According to vdW-DF-cx, tetragonal TlGaSb2 [P-4m2, #115] has a cell volume per atom of 34 Å³ per atom. According to PBEsol, monoclinic V4GeSn3 [Cm, #8] has a density of states N(E) averaged over approximately EF ± 0.2 eV of 0.923 states/eV per atom.